Formula	Symmetry	Case	Theory	Remark	ΔH$_f$ [eV atom⁻¹]
C2H3N5O2	P212121	-	DFT (LDA)	-	-0.27
CrPt$_6$Pb	P4/mmm	-	DFT (LDA)	doubtful: it includes the strain energy of another functional's geometry	-0.10
AgAl$_6$Sn	P4/mmm	-	DFT-PBEsol	-	0.08
LaBiCu$_2$O$_4$	P-3m1	-	SevenNet-l3i5 (machine-learned potential)	-	-1.60
Tl$_2$ZnF$_4$	I4/mmm	-	WC	doubtful: it includes the strain energy of another functional's geometry	-1.93
Co$_4$NiVS$_8$	R3m	-	PET-OMat-S (machine-learned potential)	-	-0.54
indium(I) sulfide (In$_2$S)	C2/m	-	WC	doubtful: it includes the strain energy of another functional's geometry	-0.34
Zr$_2$Ir	I4/mcm	-	vdW-DF2	doubtful: it includes the strain energy of another functional's geometry	-0.67
Hf$_5$C$_3$P$_2$	R-3m	-	PET-OMAD-S (machine-learned potential)	-	-1.19
C$_8$H$_6$N$_2$O$_2$S$_4$	P-1	-	r²SCAN+D3(BJ)	-	-0.20
Mo$_3$S$_5$Se	R3	-	r²SCAN+rVV10	-	-0.82
MnPt$_5$	Cmmm	-	DFT-r2SCAN	doubtful: it includes the strain energy of another functional's geometry	-0.33
PtNi$_3$	I4/mmm	FM spin arrangement	DFT (LDA)	doubtful: it includes the strain energy of another functional's geometry	-0.03
CuNi$_7$Sn$_8$	P-3m1	-	DFT (LDA)	doubtful: it includes the strain energy of another functional's geometry	-0.29
barium aluminum tantalate (Ba$_2$AlTaO$_6$)	Fm-3m	-	DFT-PBEsol	-	-3.16
Ca$_2$MnSbO$_6$	C2/m	-	r²SCAN+rVV10	not the ground state	-2.55
LaTiP2	R-3m	-	DFT-PBEsol	-	-1.30
Ag$_2$HfCl$_6$	R-3	-	DFT (LDA)	doubtful: it includes the strain energy of another functional's geometry	-1.35
nickel(III) sulfide (Ni$_2$S$_3$)	R-3	-	r²SCAN+rVV10	-	-0.46
Mo$_3$MnSe$_8$	R-3m	-	r²SCAN+rVV10	-	-0.48
Pb$_3$Si$_4$C$_2$Ge$_5$	R3m	-	DFT-r2SCAN	-	0.55
RbCdInCl6	P312	-	DFT-r2SCAN	-	-1.59
YInAl2O6	Cm	-	DFT (LDA)	doubtful: it includes the strain energy of another functional's geometry	-3.05
Pd$_2$PSb$_2$Cl	P2$_1$	-	DFT-r2SCAN	-	-0.38